Relaxed structures from a DFT study of N on Si's site at the Si core of the basal 90° Shockley partial in SiC (P63mc)

They can include metastable forms and reference structures, such as a clean host or a free molecule. Learned potentials proposed many of the starting structures, and made any amorphous part.

The defect in the dipole's cell (C448NSi447, charge -1), relaxed in r2SCAN:
896
Lattice="19.5304 -20.1947 -1.4829 17.7455 20.1947 1.5496 0 0 12.3107" pbc="T T T"
C 7.012 -2.983 -0.082
Si 5.334 -2.255 -0.097
C 19.114 -17.967 -0.005
Si 20.908 -17.343 -0.016
C 15.7 -15.42 0.013
C 20.99 -15.448 0.003
Si 17.47 -14.798 0.011
Si 22.781 -14.823 0.004
C 17.504 -12.905 0.024
C 22.818 -12.918 0.025
Si 15.737 -12.281 0.027
Si 21.045 -12.283 0.026
Si 26.391 -12.307 0.045
C 10.429 -10.429 0.03
C 15.736 -10.4 0.039
C 21.054 -10.388 0.04
C 26.401 -10.389 0.049
Si 13.962 -9.787 0.04
Si 19.273 -9.758 0.042
Si 24.621 -9.74 0.045
C 8.648 -7.961 0.007
Si 10.42 -7.365 0.04
C 31.811 -5.294 0.043
Si 6.935 -4.858 -0.03
Si 28.184 -4.56 0.047
C 33.746 -2.806 0.023
C 28.168 -2.601 0.037
Si 31.984 -2.122 0.022
C 13.94 -7.906 0.053
C 19.25 -7.863 0.055
C 24.617 -7.824 0.053
C 29.973 -7.812 0.054
Si 15.695 -7.262 0.059
Si 21.023 -7.227 0.056
Si 26.4 -7.164 0.054
C 10.412 -5.514 0.062
C 15.642 -5.378 0.078
C 20.967 -5.337 0.067
C 26.386 -5.245 0.058
Si 12.138 -4.824 0.081
Si 17.39 -4.729 0.076
Si 22.737 -4.686 0.066
C 12.082 -2.937 0.126
C 17.272 -2.837 0.092
C 22.618 -2.797 0.075
Si 15.478 -2.22 0.11
Si 20.793 -2.187 0.08
Si 26.255 -2.057 0.065
C 15.248 -0.334 0.135
C 20.573 -0.305 0.089
C 26.004 -0.194 0.088
Si 18.769 0.322 0.097
Si 24.125 0.372 0.078
Si 10.319 -2.411 0.154
Si 13.424 0.278 0.188
C 9.896 -0.576 0.451
C 8.308 -0.561 1.103
C 29.665 -0.069 1.285
Si 7.89 -2.395 1.443
C 2.934 -0.317 1.431
Si 4.761 0.293 1.376
C 4.942 2.185 1.439
Si 6.78 2.77 1.443
Si 18.25 -17.331 1.537
C 23.661 -15.469 1.539
C 18.334 -15.439 1.547
Si 20.114 -14.81 1.545
Si 7.768 -7.359 1.54
C 7.78 -5.501 1.523
C 4.439 -2.877 1.455
Si 2.715 -2.214 1.464
Si 29.205 -1.984 1.511
Si 36.695 0.336 1.54
Si 31.458 0.411 1.498
Si 28.183 2.952 1.548
C 6.823 4.68 1.496
C 28.196 4.82 1.546
Si 10.43 10.451 1.544
C 15.8 12.315 1.537
C 21.101 12.281 1.537
Si 17.585 12.934 1.534
Si 22.873 12.881 1.537
Si 12.24 12.994 1.536
C 17.645 14.826 1.517
C 22.909 14.76 1.515
Si 14.1 15.496 1.52
Si 19.436 15.452 1.509
C 19.558 17.349 1.482
Si 17.814 17.998 1.491
Si 14.837 -14.78 1.555
C 14.86 -12.897 1.565
C 20.155 -12.911 1.561
C 25.491 -12.94 1.577
Si 13.091 -12.284 1.566
Si 18.385 -12.282 1.565
Si 23.715 -12.29 1.569
C 13.088 -10.415 1.575
C 18.389 -10.393 1.578
C 23.727 -10.384 1.581
Si 11.312 -9.819 1.572
Si 16.613 -9.768 1.581
Si 21.944 -9.75 1.581
Si 27.292 -9.736 1.59
C 11.301 -7.954 1.579
C 16.587 -7.878 1.595
C 21.929 -7.847 1.592
C 27.297 -7.808 1.592
Si 13.052 -7.305 1.593
Si 18.351 -7.243 1.597
Si 23.709 -7.201 1.593
Si 29.08 -7.155 1.592
C 13.017 -5.429 1.616
C 18.292 -5.356 1.611
C 23.667 -5.304 1.601
C 29.094 -5.223 1.585
Si 9.542 -4.923 1.602
Si 14.75 -4.755 1.621
Si 20.052 -4.712 1.608
Si 25.448 -4.628 1.598
Si 30.919 -4.63 1.58
C 14.648 -2.862 1.648
C 19.928 -2.822 1.617
C 25.359 -2.729 1.603
C 30.995 -2.72 1.563
Si 18.122 -2.202 1.628
Si 23.497 -2.152 1.609
Si 34.675 -2.178 1.558
C 17.911 -0.317 1.636
C 23.255 -0.275 1.611
C 34.902 -0.286 1.551
Si 21.436 0.337 1.614
C 10.509 2.086 1.646
C 15.934 2.203 1.634
C 21.252 2.228 1.607
C 31.619 2.289 1.556
C 26.438 2.369 1.602
Si 12.302 2.771 1.64
Si 17.699 2.838 1.617
Si 22.996 2.867 1.601
Si 33.381 2.889 1.554
C 12.236 4.676 1.599
C 17.612 4.728 1.595
C 22.924 4.754 1.586
Si 8.628 5.293 1.56
Si 14.02 5.335 1.595
Si 19.38 5.364 1.588
Si 24.671 5.412 1.58
Si 29.953 5.431 1.565
C 8.638 7.226 1.554
C 13.991 7.244 1.574
C 19.338 7.258 1.573
C 24.645 7.287 1.573
C 29.956 7.305 1.575
Si 12.204 7.872 1.567
Si 17.559 7.881 1.571
Si 22.872 7.885 1.571
Si 28.182 7.904 1.573
C 12.206 9.786 1.552
C 17.55 9.773 1.556
C 22.858 9.76 1.56
Si 15.776 10.413 1.552
Si 21.091 10.393 1.554
Si 26.399 10.368 1.567
C 9.557 -3.092 1.665
Si 12.865 -2.262 1.673
Si 16.102 0.309 1.661
Si 26.686 0.524 1.747
C 12.573 -0.379 1.755
Si 10.704 0.185 1.888
Si 7.492 0.206 2.752
C 5.621 -0.361 2.885
Si 28.831 0.558 2.886
Si 6.935 -4.858 3.047
C 7.012 -2.983 2.996
Si 5.334 -2.256 2.981
Si 2.076 0.322 2.982
C 7.687 2.106 2.971
C 2.247 2.214 3.001
Si 4.059 2.828 2.988
Si 5.933 5.337 3.037
Si 22.071 15.419 3.046
C 16.901 17.365 3.036
C 19.107 -17.968 3.072
Si 20.904 -17.344 3.062
C 15.693 -15.426 3.091
C 20.988 -15.45 3.08
Si 17.464 -14.802 3.089
Si 22.779 -14.824 3.081
C 17.502 -12.908 3.102
C 22.818 -12.918 3.103
Si 15.737 -12.28 3.106
Si 21.044 -12.284 3.103
Si 26.391 -12.307 3.123
C 10.428 -10.43 3.106
C 15.736 -10.4 3.117
C 21.053 -10.389 3.117
C 26.401 -10.389 3.126
Si 13.962 -9.787 3.118
Si 19.273 -9.759 3.12
Si 24.621 -9.739 3.122
C 8.648 -7.961 3.084
C 13.94 -7.906 3.131
C 19.25 -7.863 3.133
C 24.617 -7.824 3.13
C 29.972 -7.813 3.132
Si 10.42 -7.366 3.117
Si 15.694 -7.262 3.136
Si 21.022 -7.227 3.133
Si 26.4 -7.162 3.131
C 10.412 -5.515 3.139
C 20.966 -5.337 3.144
C 31.81 -5.301 3.118
C 26.384 -5.242 3.134
Si 22.737 -4.687 3.141
Si 28.181 -4.547 3.115
C 22.617 -2.796 3.145
C 33.734 -2.802 3.098
C 28.171 -2.566 3.093
Si 31.962 -2.133 3.101
C 20.569 -0.303 3.149
C 32.229 -0.252 3.066
Si 34.033 0.353 3.08
C 34.215 2.243 3.092
C 23.864 2.256 3.146
C 29.018 2.397 3.095
Si 9.545 2.695 3.138
Si 20.356 2.849 3.144
Si 25.577 2.948 3.14
Si 30.774 2.94 3.095
C 9.529 4.63 3.117
C 14.934 4.713 3.138
C 20.274 4.737 3.128
C 25.55 4.815 3.12
C 30.819 4.813 3.104
Si 11.321 5.302 3.129
Si 16.709 5.355 3.131
Si 22.033 5.376 3.123
Si 27.311 5.429 3.102
C 11.311 7.226 3.108
C 16.67 7.255 3.113
C 21.996 7.264 3.111
C 27.301 7.3 3.107
Si 9.532 7.874 3.094
Si 14.884 7.878 3.11
Si 20.221 7.881 3.109
Si 25.525 7.894 3.11
C 9.538 9.798 3.083
C 14.881 9.778 3.094
C 20.208 9.766 3.095
C 25.514 9.76 3.105
Si 13.104 10.427 3.088
Si 18.439 10.404 3.092
Si 23.741 10.376 3.097
C 13.125 12.34 3.076
C 18.458 12.3 3.075
C 23.741 12.252 3.081
Si 20.235 12.917 3.072
Si 14.919 12.952 3.074
C 14.976 14.847 3.061
C 20.29 14.806 3.052
Si 16.779 15.469 3.054
C 15.642 -5.378 3.155
Si 12.138 -4.824 3.159
Si 17.39 -4.728 3.153
C 12.082 -2.937 3.204
C 17.272 -2.836 3.168
Si 10.319 -2.411 3.232
Si 15.478 -2.22 3.187
Si 20.791 -2.185 3.152
Si 26.217 -2.058 3.156
C 15.249 -0.334 3.211
C 25.82 -0.218 3.232
Si 18.766 0.322 3.165
Si 24.042 0.365 3.183
C 13.242 2.172 3.19
C 18.601 2.216 3.155
Si 15.017 2.82 3.169
Si 13.425 0.278 3.265
C 9.896 -0.576 3.529
C 8.309 -0.561 4.18
C 4.438 -2.877 4.533
Si 7.89 -2.395 4.521
Si 2.714 -2.214 4.541
C 2.934 -0.318 4.509
C 29.589 -0.179 4.522
Si 4.761 0.293 4.454
C 4.942 2.185 4.517
Si 6.78 2.77 4.52
Si 18.243 -17.334 4.613
C 23.66 -15.469 4.616
C 18.331 -15.441 4.625
Si 14.831 -14.785 4.633
Si 20.112 -14.811 4.623
C 14.858 -12.9 4.643
C 20.154 -12.912 4.639
Si 13.091 -12.283 4.645
Si 18.384 -12.283 4.643
Si 23.714 -12.29 4.646
Si 11.311 -9.821 4.65
Si 7.768 -7.359 4.617
C 7.78 -5.501 4.601
C 30.992 -2.747 4.643
Si 34.663 -2.18 4.635
Si 29.194 -2.026 4.625
C 34.871 -0.287 4.624
Si 36.678 0.335 4.614
Si 31.38 0.39 4.598
C 31.587 2.275 4.632
Si 33.358 2.88 4.632
Si 28.167 2.99 4.647
C 6.823 4.679 4.574
C 28.183 4.847 4.645
Si 8.628 5.293 4.638
Si 29.949 5.435 4.646
C 8.638 7.226 4.632
Si 12.204 7.872 4.645
Si 17.559 7.881 4.649
Si 22.872 7.887 4.648
C 12.206 9.786 4.629
C 17.55 9.773 4.633
C 22.857 9.761 4.637
Si 15.776 10.412 4.63
Si 21.09 10.393 4.632
Si 26.398 10.368 4.644
Si 10.429 10.451 4.622
C 15.799 12.314 4.615
C 21.1 12.281 4.615
Si 17.584 12.934 4.612
Si 22.873 12.881 4.615
Si 12.239 12.99 4.612
C 17.645 14.827 4.596
C 22.909 14.76 4.593
Si 14.096 15.496 4.597
Si 19.435 15.452 4.587
C 19.557 17.349 4.561
Si 17.812 17.998 4.57
C 18.013 19.893 4.558
C 25.491 -12.941 4.655
C 13.087 -10.414 4.654
C 18.389 -10.394 4.656
C 23.727 -10.385 4.658
Si 16.613 -9.767 4.659
Si 21.943 -9.751 4.658
Si 27.292 -9.736 4.668
C 11.3 -7.955 4.657
C 16.587 -7.877 4.673
C 21.927 -7.848 4.67
C 27.295 -7.808 4.67
Si 13.052 -7.305 4.671
Si 18.351 -7.242 4.674
Si 23.706 -7.203 4.671
Si 29.076 -7.151 4.669
C 13.017 -5.43 4.694
C 18.292 -5.355 4.688
C 23.662 -5.308 4.678
C 29.088 -5.216 4.662
Si 9.542 -4.923 4.68
Si 14.75 -4.755 4.699
Si 20.052 -4.711 4.685
Si 25.442 -4.636 4.678
Si 30.92 -4.643 4.658
C 9.557 -3.092 4.742
C 14.649 -2.861 4.725
C 19.929 -2.819 4.693
C 25.338 -2.747 4.685
Si 18.123 -2.2 4.705
Si 23.475 -2.15 4.689
C 17.911 -0.315 4.711
C 23.167 -0.28 4.695
Si 16.102 0.309 4.737
Si 21.393 0.336 4.694
C 10.509 2.086 4.724
C 15.934 2.203 4.711
C 21.238 2.23 4.685
C 26.425 2.376 4.683
Si 12.303 2.771 4.718
Si 17.698 2.838 4.694
Si 22.982 2.873 4.679
C 12.236 4.676 4.676
C 17.613 4.728 4.672
C 22.92 4.759 4.663
Si 14.02 5.335 4.672
Si 19.38 5.364 4.665
Si 24.669 5.419 4.658
C 13.991 7.244 4.651
C 19.339 7.258 4.65
C 24.645 7.292 4.65
C 29.956 7.308 4.654
Si 28.181 7.901 4.651
Si 12.866 -2.262 4.751
C 12.575 -0.378 4.832
Si 26.582 0.513 4.841
Si 10.705 0.185 4.966
Si 7.493 0.206 5.829
C 5.622 -0.361 5.962
C 7.687 2.106 6.049
C 19.106 -17.969 6.147
Si 20.903 -17.345 6.138
Si 6.936 -4.858 6.125
C 7.012 -2.983 6.073
Si 5.334 -2.256 6.058
Si 2.072 0.322 6.057
Si 28.722 0.521 6.138
C 2.245 2.214 6.077
Si 4.058 2.828 6.065
Si 5.933 5.337 6.115
C 14.974 14.848 6.138
C 20.29 14.806 6.13
Si 22.071 15.419 6.124
Si 16.776 15.47 6.131
C 16.893 17.367 6.113
C 15.692 -15.426 6.169
C 20.987 -15.45 6.157
Si 17.464 -14.803 6.167
Si 22.779 -14.824 6.159
C 17.502 -12.908 6.18
C 22.817 -12.918 6.18
Si 15.736 -12.281 6.183
Si 21.043 -12.284 6.181
Si 26.391 -12.307 6.2
C 10.428 -10.431 6.187
C 15.736 -10.4 6.195
C 21.053 -10.389 6.194
C 26.4 -10.389 6.204
Si 13.962 -9.787 6.195
Si 19.272 -9.759 6.197
Si 24.62 -9.74 6.2
C 8.648 -7.961 6.162
C 13.94 -7.906 6.208
C 19.249 -7.863 6.21
C 24.615 -7.825 6.208
C 29.97 -7.811 6.21
Si 10.42 -7.366 6.195
Si 15.695 -7.262 6.214
Si 21.021 -7.228 6.211
Si 26.399 -7.164 6.21
C 10.412 -5.515 6.217
C 15.642 -5.377 6.233
C 20.964 -5.338 6.222
C 31.809 -5.308 6.198
C 26.381 -5.247 6.214
Si 12.138 -4.824 6.237
Si 17.391 -4.727 6.231
Si 22.735 -4.688 6.22
Si 28.174 -4.548 6.203
C 17.274 -2.834 6.247
C 22.609 -2.799 6.228
C 33.729 -2.804 6.178
C 28.159 -2.573 6.193
Si 20.785 -2.183 6.233
Si 26.193 -2.058 6.229
Si 31.952 -2.141 6.18
C 20.546 -0.302 6.237
C 32.201 -0.256 6.156
Si 18.755 0.323 6.248
Si 23.971 0.364 6.246
Si 34.01 0.352 6.16
C 18.596 2.216 6.235
C 34.204 2.24 6.168
C 23.846 2.259 6.22
C 29 2.375 6.181
Si 9.545 2.695 6.215
Si 15.018 2.82 6.247
Si 20.351 2.851 6.224
Si 30.756 2.924 6.178
Si 25.56 2.958 6.216
C 9.529 4.63 6.194
C 14.934 4.713 6.216
C 20.273 4.738 6.207
C 25.543 4.824 6.198
C 30.813 4.804 6.183
Si 11.321 5.302 6.206
Si 16.71 5.355 6.209
Si 22.032 5.378 6.202
Si 27.303 5.444 6.19
C 11.311 7.226 6.186
C 16.67 7.254 6.19
C 21.996 7.265 6.19
C 27.297 7.31 6.191
Si 9.532 7.874 6.171
Si 14.885 7.878 6.188
Si 20.221 7.881 6.187
Si 25.522 7.898 6.19
C 9.537 9.798 6.161
C 14.881 9.778 6.171
C 20.208 9.766 6.173
C 25.512 9.762 6.184
Si 13.104 10.426 6.166
Si 18.439 10.404 6.169
Si 23.74 10.377 6.175
C 13.125 12.338 6.153
C 18.458 12.301 6.153
C 23.74 12.253 6.158
Si 20.235 12.917 6.15
Si 14.918 12.952 6.151
C 12.082 -2.937 6.281
Si 10.32 -2.411 6.309
Si 15.48 -2.219 6.264
C 15.252 -0.333 6.29
C 25.7 -0.239 6.273
Si 13.426 0.279 6.343
C 13.243 2.172 6.268
C 9.897 -0.576 6.606
C 8.309 -0.561 7.258
Si 4.761 0.293 7.53
C 4.438 -2.877 7.609
Si 7.891 -2.395 7.599
Si 2.714 -2.214 7.618
C 2.934 -0.318 7.583
C 4.942 2.185 7.594
Si 6.78 2.77 7.597
C 19.554 17.35 7.637
Si 17.808 17.998 7.646
C 18.004 19.893 7.631
Si 18.249 -17.332 7.69
C 23.661 -15.469 7.693
C 18.334 -15.44 7.702
Si 14.834 -14.782 7.71
Si 20.114 -14.81 7.7
C 14.859 -12.898 7.72
C 20.154 -12.911 7.717
C 25.491 -12.94 7.732
Si 13.091 -12.285 7.722
Si 18.385 -12.282 7.72
Si 23.715 -12.29 7.724
C 13.088 -10.415 7.732
C 18.389 -10.394 7.733
C 23.727 -10.384 7.736
Si 11.312 -9.819 7.727
Si 16.613 -9.768 7.736
Si 21.943 -9.751 7.736
Si 27.292 -9.735 7.746
C 11.301 -7.954 7.734
C 21.927 -7.849 7.748
C 27.295 -7.808 7.748
Si 7.768 -7.359 7.695
Si 13.052 -7.305 7.749
Si 23.706 -7.203 7.749
Si 29.076 -7.15 7.748
C 7.78 -5.501 7.678
C 29.087 -5.214 7.745
Si 30.92 -4.643 7.736
C 30.993 -2.751 7.726
Si 34.662 -2.18 7.713
Si 29.194 -2.022 7.738
C 34.866 -0.287 7.699
Si 36.676 0.335 7.689
Si 31.384 0.384 7.718
C 31.588 2.272 7.715
C 26.413 2.383 7.746
Si 33.357 2.879 7.711
Si 28.157 2.984 7.725
C 6.823 4.679 7.652
C 22.919 4.76 7.744
C 28.181 4.846 7.728
Si 8.628 5.293 7.715
Si 14.02 5.335 7.75
Si 19.38 5.364 7.745
Si 24.668 5.418 7.74
Si 29.947 5.433 7.725
C 8.638 7.226 7.709
C 13.991 7.244 7.729
C 19.339 7.258 7.729
C 24.645 7.292 7.731
C 29.956 7.307 7.731
Si 12.204 7.873 7.723
Si 17.559 7.881 7.727
Si 22.872 7.887 7.728
Si 28.181 7.9 7.734
C 12.206 9.787 7.707
C 17.55 9.773 7.711
C 22.857 9.761 7.715
Si 15.776 10.413 7.708
Si 21.09 10.393 7.71
Si 26.398 10.367 7.723
Si 10.428 10.452 7.7
C 15.799 12.315 7.693
C 21.1 12.281 7.692
Si 17.584 12.935 7.689
Si 22.873 12.881 7.693
Si 12.239 12.988 7.691
C 17.644 14.827 7.673
C 22.909 14.759 7.671
Si 14.094 15.495 7.675
Si 19.434 15.452 7.665
C 16.587 -7.877 7.751
Si 18.351 -7.242 7.752
C 13.018 -5.429 7.772
C 18.292 -5.355 7.767
C 23.66 -5.308 7.757
Si 9.542 -4.923 7.757
Si 14.751 -4.755 7.776
Si 20.052 -4.711 7.765
Si 25.44 -4.636 7.756
C 9.557 -3.092 7.82
C 14.649 -2.861 7.803
C 19.929 -2.819 7.776
C 25.332 -2.75 7.764
Si 12.866 -2.262 7.829
Si 18.123 -2.2 7.786
Si 23.47 -2.149 7.768
C 17.912 -0.315 7.797
C 23.145 -0.282 7.78
C 29.608 -0.183 7.75
Si 16.102 0.309 7.819
Si 21.382 0.336 7.779
Si 26.582 0.503 7.756
C 10.509 2.086 7.801
C 15.934 2.203 7.79
C 21.235 2.231 7.765
Si 12.303 2.771 7.796
Si 17.698 2.838 7.774
Si 22.979 2.874 7.758
C 12.236 4.676 7.754
C 17.613 4.728 7.751
C 12.575 -0.378 7.91
Si 10.705 0.185 8.044
Si 7.492 0.206 8.906
C 5.621 -0.361 9.04
Si 5.334 -2.256 9.136
Si 2.076 0.322 9.131
C 7.687 2.106 9.126
Si 4.059 2.828 9.141
C 19.114 -17.967 9.224
Si 20.908 -17.343 9.215
C 15.699 -15.421 9.246
C 20.99 -15.448 9.235
Si 17.469 -14.799 9.245
Si 22.78 -14.823 9.236
C 8.648 -7.961 9.24
Si 6.935 -4.858 9.202
C 7.012 -2.983 9.151
Si 34.028 0.352 9.247
C 2.246 2.214 9.153
C 34.214 2.242 9.245
Si 5.933 5.337 9.192
Si 9.532 7.874 9.249
C 9.537 9.798 9.238
C 14.881 9.778 9.249
Si 13.104 10.427 9.245
Si 18.439 10.404 9.247
C 13.124 12.339 9.233
C 18.458 12.301 9.23
C 23.741 12.252 9.236
Si 20.235 12.917 9.227
Si 14.918 12.952 9.229
C 14.974 14.848 9.216
C 20.29 14.806 9.207
Si 22.071 15.419 9.201
Si 16.776 15.47 9.209
C 16.892 17.368 9.191
C 17.503 -12.906 9.258
C 22.818 -12.918 9.258
Si 15.737 -12.282 9.261
Si 21.044 -12.283 9.258
Si 26.391 -12.307 9.278
C 10.429 -10.429 9.264
C 15.736 -10.401 9.273
C 21.054 -10.388 9.272
C 26.4 -10.389 9.282
Si 13.962 -9.787 9.273
Si 19.273 -9.758 9.275
Si 24.621 -9.739 9.278
C 13.94 -7.906 9.286
C 19.25 -7.863 9.288
C 24.617 -7.823 9.286
C 29.972 -7.812 9.287
Si 10.42 -7.365 9.272
Si 15.695 -7.262 9.292
Si 21.022 -7.227 9.289
Si 26.4 -7.161 9.288
C 10.412 -5.514 9.295
C 15.642 -5.378 9.311
C 20.965 -5.337 9.3
C 31.809 -5.302 9.279
C 26.384 -5.241 9.293
Si 12.138 -4.824 9.314
Si 17.39 -4.728 9.309
Si 22.736 -4.687 9.3
Si 28.179 -4.541 9.29
C 17.273 -2.835 9.325
C 22.614 -2.796 9.313
C 33.733 -2.803 9.259
C 28.168 -2.554 9.292
Si 15.479 -2.22 9.343
Si 20.79 -2.184 9.317
Si 26.202 -2.05 9.291
Si 31.959 -2.135 9.259
C 20.561 -0.302 9.331
C 32.224 -0.253 9.259
C 25.743 -0.228 9.288
Si 18.763 0.323 9.335
Si 24.004 0.364 9.3
C 13.243 2.172 9.346
C 18.599 2.216 9.316
C 23.854 2.257 9.295
C 29.012 2.39 9.26
Si 9.545 2.695 9.293
Si 15.017 2.82 9.326
Si 20.354 2.849 9.305
Si 30.766 2.932 9.254
Si 25.569 2.95 9.283
C 9.529 4.63 9.272
C 14.934 4.713 9.294
C 20.274 4.737 9.287
C 25.547 4.817 9.281
C 30.817 4.808 9.261
Si 11.321 5.302 9.284
Si 16.709 5.355 9.287
Si 22.033 5.377 9.282
Si 27.31 5.426 9.277
C 11.311 7.227 9.263
C 16.67 7.254 9.268
C 21.996 7.264 9.269
C 27.301 7.298 9.276
Si 14.884 7.878 9.265
Si 20.221 7.881 9.266
Si 25.525 7.893 9.27
C 20.208 9.766 9.251
C 25.514 9.759 9.262
Si 23.741 10.376 9.253
C 12.082 -2.937 9.359
Si 10.319 -2.411 9.387
C 15.25 -0.334 9.369
Si 13.425 0.278 9.421
Si 28.763 0.543 9.359
C 9.896 -0.576 9.684
C 8.309 -0.561 10.336
Si 4.76 0.293 10.608
C 4.439 -2.877 10.687
Si 7.89 -2.395 10.676
Si 2.715 -2.214 10.695
C 2.934 -0.318 10.661
Si 26.672 0.51 10.725
C 4.941 2.185 10.671
Si 6.78 2.77 10.675
C 6.823 4.68 10.729
C 17.645 14.827 10.749
C 22.909 14.759 10.748
Si 19.435 15.452 10.742
C 19.556 17.349 10.714
Si 17.812 17.998 10.722
C 18.012 19.893 10.703
Si 18.259 -17.328 10.768
C 23.661 -15.468 10.771
C 18.338 -15.437 10.78
Si 14.835 -14.788 10.787
Si 20.117 -14.808 10.778
C 14.857 -12.902 10.798
C 20.156 -12.91 10.795
C 25.491 -12.94 10.81
Si 13.091 -12.284 10.799
Si 18.386 -12.281 10.798
Si 23.715 -12.289 10.802
C 13.088 -10.415 10.809
C 18.39 -10.393 10.811
C 23.727 -10.384 10.813
Si 11.313 -9.818 10.805
Si 16.613 -9.767 10.814
Si 21.944 -9.75 10.814
Si 27.292 -9.735 10.823
C 11.301 -7.954 10.812
C 16.587 -7.877 10.828
C 21.928 -7.847 10.825
C 27.297 -7.808 10.825
Si 7.768 -7.358 10.772
Si 13.052 -7.305 10.826
Si 18.351 -7.243 10.83
Si 23.708 -7.201 10.826
Si 29.08 -7.153 10.824
C 7.78 -5.501 10.756
C 13.017 -5.429 10.849
C 18.292 -5.356 10.844
C 23.665 -5.304 10.835
C 29.093 -5.221 10.82
Si 9.542 -4.923 10.835
Si 20.052 -4.712 10.843
Si 25.446 -4.628 10.835
Si 30.918 -4.628 10.813
C 25.353 -2.732 10.846
C 30.991 -2.719 10.806
Si 34.675 -2.179 10.789
Si 23.491 -2.15 10.849
C 34.902 -0.287 10.771
Si 36.695 0.335 10.764
Si 31.441 0.41 10.82
C 21.248 2.228 10.845
C 31.616 2.288 10.789
C 26.436 2.364 10.817
Si 22.992 2.869 10.835
Si 28.182 2.943 10.814
Si 33.378 2.888 10.787
C 12.236 4.676 10.832
C 17.613 4.728 10.829
C 22.922 4.755 10.823
C 28.196 4.815 10.827
Si 8.628 5.293 10.793
Si 14.02 5.335 10.828
Si 19.38 5.364 10.823
Si 24.67 5.414 10.818
Si 29.951 5.429 10.803
C 8.638 7.226 10.787
C 13.991 7.244 10.807
C 19.338 7.258 10.807
C 24.644 7.289 10.81
C 29.955 7.304 10.81
Si 12.204 7.872 10.8
Si 17.559 7.881 10.804
Si 22.872 7.886 10.806
Si 28.182 7.904 10.811
C 12.206 9.787 10.785
C 17.55 9.773 10.789
C 22.858 9.76 10.793
Si 15.776 10.412 10.785
Si 21.091 10.393 10.787
Si 26.399 10.368 10.8
Si 10.429 10.451 10.777
C 15.799 12.314 10.77
C 21.101 12.281 10.77
Si 17.584 12.934 10.766
Si 22.873 12.881 10.77
Si 12.239 12.99 10.77
Si 14.096 15.496 10.754
Si 14.75 -4.755 10.854
C 9.557 -3.091 10.898
C 14.648 -2.862 10.881
C 19.929 -2.821 10.854
Si 12.866 -2.262 10.906
Si 18.123 -2.202 10.864
Si 29.197 -1.975 10.854
C 17.912 -0.316 10.876
C 23.228 -0.276 10.872
Si 16.102 0.309 10.898
Si 21.425 0.337 10.867
C 10.509 2.086 10.879
C 15.934 2.203 10.868
Si 12.302 2.771 10.874
Si 17.699 2.838 10.853
C 12.574 -0.378 10.988
C 29.644 -0.067 11.005
Si 10.704 0.185 11.121
Si 7.492 0.206 11.984
C 5.621 -0.36 12.118
Si 2.078 0.322 12.212
C 7.686 2.106 12.204
C 2.247 2.215 12.232
Si 4.059 2.828 12.22
C 32.317 -0.25 12.315
Si 34.079 0.356 12.317
N 29.069 0.604 12.31
C 29.057 2.18 12.33
C 34.229 2.247 12.323
Si 30.786 2.915 12.329
C 9.529 4.63 12.35
C 30.811 4.794 12.338
Si 5.933 5.337 12.27
Si 27.308 5.439 12.343
C 11.311 7.226 12.341
C 16.67 7.255 12.346
C 21.996 7.263 12.346
C 27.298 7.306 12.346
Si 9.532 7.874 12.327
Si 14.884 7.878 12.343
Si 20.221 7.881 12.343
Si 25.523 7.897 12.345
C 9.538 9.798 12.316
C 14.881 9.778 12.327
C 20.208 9.766 12.329
C 25.513 9.762 12.339
Si 13.104 10.427 12.322
Si 18.439 10.404 12.325
Si 23.74 10.377 12.33
C 13.125 12.34 12.311
C 18.458 12.3 12.308
C 23.74 12.253 12.314
Si 20.235 12.917 12.305
Si 14.919 12.952 12.307
C 14.976 14.847 12.293
C 20.29 14.806 12.285
Si 22.071 15.419 12.279
Si 16.779 15.469 12.287
C 16.901 17.365 12.268
C 13.242 2.172 12.424
C 18.603 2.215 12.392
C 23.878 2.255 12.374
Si 9.545 2.695 12.371
Si 15.017 2.82 12.403
Si 20.359 2.849 12.381
Si 25.589 2.939 12.363
C 14.933 4.713 12.371
C 20.275 4.737 12.363
C 25.554 4.81 12.354
Si 11.321 5.302 12.362
Si 16.709 5.355 12.364
Si 22.034 5.375 12.358
C 18.015 19.894 13.786
